Calculated properties

r²SCAN predicts that PtAgC [P-1] has a density of 12.06 g/cm³, an energy above competing phases of 90 meV/atom, a cohesive energy of 5.35 eV/atom and a states at Fermi level of 0.30 per eV per atom.
r²SCAN gives ZnGa2SiN4 [I-42m, no. 121] a density of 5.56 g/cm³, an energy above competing phases of 11 meV/atom and a cohesive energy of 4.67 eV/atom.
r²SCAN gives TaNb2O5 [Cm, no. 8] a volume of 11.9 Å³ per atom.
r²SCAN gives ScRuSn2 [P4/nmm, no. 129] a theoretical band gap of 0.00 eV.
r²SCAN gives CuAl3O6 [R3, no. 146] a volume of 8.7 Å³ per atom.
the RPA on the volume (on r2SCAN's orbitals) predicts that Li3WO4(OH) [P-1, no. 2] has a volume by the RPA of 9.03 Å³ per atom.
r²SCAN predicts that Fe3Ir4Ga [P4/mmm, no. 123] (remark: not an altermagnet) has a spin polarisation of a current along its best direction of 0.00 %, a largest altermagnetic splitting of 0.00 eV and a mean altermagnetic splitting of 0.000 eV.
r2SCAN+U gives CrMo2O6 [Pnnm, no. 58] a largest atomic moment of 2.45 μB, a magnetisation of 0.71 T, a size of the spin polarisation at Fermi level of 100 % and a lead of parallel spins over the best other order of 15 meV per magnetic atom.
r2SCAN+U gives Zn7Fe22O40 [Cm, no. 8] a shear modulus of 73 GPa and a Young's modulus of 192 GPa.
GGA-PBEsol predicts that La4NiTi2N7 [P42/mmc, no. 131] has a net magnetic moment of 0.00 μB per atom.
r²SCAN predicts that MgSi [Cmcm, no. 63] (NSP calculation) has a density of 2.05 g/cm³, a cohesive energy of 3.07 eV/atom and a states at Fermi level of 0.191 per eV per atom.
r2SCAN+rVV10 gives In2GeTe4 [P63/mmc] a volume of 30.2 Å³ per atom.
r²SCAN predicts that SrScCoRuAg [Pmc21, no. 26] has a net magnetic moment of 0.00 μB per atom.
r²SCAN predicts that Mg3O2 [P-3m1, no. 164] has a density of 2.98 g/cm³, an energy above competing phases of 37 meV/atom, a cohesive energy of 4.50 eV/atom and a states at Fermi level of 0.08 per eV per atom.
r²SCAN gives LiGaAl2As2Se2 [Pmc21, no. 26] a formation energy of -0.89 eV per atom.
r²SCAN predicts that W4MoSi [P4/nmm, no. 129] has a formation energy of -0.12 eV per atom.